Simulation summary

## cubic TiRhAgSn (space group F-43m)
hybrid DFT (HSE06) results
remark: without LO-TO splitting
highest Γ-point phonon frequency: 195 1/cm

## monoclinic Cu2MgSnSTe3 (space group Cm)
MACE-MPA-0 (machine-learned potential) results
remark: without LO-TO splitting
highest Γ-point phonon frequency: 273 1/cm

## Fe4CoNi2 (space group Fmm2)
DFT (PBEsol) results
remark: without LO-TO splitting
highest Γ-point phonon frequency: 322 1/cm

## orthorhombic CaPtSi3 (space group Cmmm)
PET-OMat-S (machine-learned potential) results
remark: without LO-TO splitting
highest Γ-point phonon frequency: 469 1/cm

## B2NAs, nanosheet
SevenNet-0 (machine-learned potential) results
remark: without LO-TO splitting
highest Γ-point phonon frequency: 1105 1/cm

## BaSr4Mg (space group Amm2)
PET-OMat-S (machine-learned potential) results
remark: without LO-TO splitting
highest Γ-point phonon frequency: 104 1/cm

## monoclinic ScGaAl2N4 (space group C2/m)
DFT (PBEsol) results
remark: without LO-TO splitting
highest Γ-point phonon frequency: 702 1/cm

## tetragonal CoPd7 (space group I4/mmm)
EAM (force field) results
remark: without LO-TO splitting
highest Γ-point phonon frequency: 225 1/cm

## orthorhombic Cu2InSn (space group Amm2)
PET-OMat-S (machine-learned potential) results
remark: without LO-TO splitting
highest Γ-point phonon frequency: 186 1/cm

## Nb3Mo2Co (space group Cmmm)
MACE-MPA-0 (machine-learned potential) results
remark: without LO-TO splitting
highest Γ-point phonon frequency: 247 1/cm

## InAlSb2 (space group R3m), +2% biaxial strain in the (0001) plane, other dimensions held
PET-OMAD-S (machine-learned potential) results
remark: without LO-TO splitting
highest Γ-point phonon frequency: 298 1/cm

## monoclinic Cs2CoSeSF (space group Cm)
PET-OMat-S+D3(BJ) (machine-learned potential) results
remark: without LO-TO splitting
highest Γ-point phonon frequency: 312 1/cm